First-principles data

AlN(101̄0) slab with each top Al terminated by a single NH₂ and each top N by a single H, W atom (in F5W; bonded to 5 F, and to N of the surface) of the adsorbed product of the step N-H* + WF6 → N-WF5* + HF, surface coverage 1.08 nm⁻² / r2SCAN on r2SCAN+rVV10 geometries (remark: the product may have lower forms) / Bader charge of W (ground state) 3.10 e
amorphous Si3N4 with 4.3 NH2 and 4.3 NH per nm², reaction N-H* + Mo(NMe2)4 → N-Mo(NMe2)3* + HNMe2 (Mo(NMe2)4 = tetrakis(dimethylamido)molybdenum) at a full inhibitor layer of acetic acid (bound by AcOH + NH2* → C2H3O2* + NH3; 4.3 per nm²), 1.16 nm² cell, gas at 10 Pa / transition-state theory on r2SCAN+rVV10 (remark: not checked against measurements; its edge-sharing tetrahedra may be unusually reactive; its electronic state is in doubt; one patch of a glass that a learned potential made; the slab has a lower form; with estimated vibrations) / log10 of the reverse rate constant in s⁻¹ (250 °C) 8.7
cubic SrTiO3 [Pm-3m], interstitial Cr / r²SCAN / Bader charge of the Cr atom (defect charge +6) 2.09 e / Bader charge of the Cr atom (defect charge +5) 1.98 e / Bader charge of the Cr atom (defect charge +4) 1.84 e / Bader charge of the Cr atom (defect charge +3) 1.66 e / Bader charge of the Cr atom (defect charge +2) 1.35 e
aqueous cleavage of the Si-O bond of SiF-O at a corner of the cube Si8O12, whose other corners bear H (a cluster model of SiO2) by H3PO4, extra explicit waters: 3, etchant: 1 M, mechanism: associative / r2SCAN-D4/SMD//B3LYP-D4 (remark: this method missed its lab check; the change with temperature is unreliable) / log10 of the Eyring rate per bond in s⁻¹ (80 °C, 1 mol/L of etchant) 1.3 / log10 of the Eyring rate per bond in s⁻¹ (160 °C, 1 mol/L of etchant) 1.3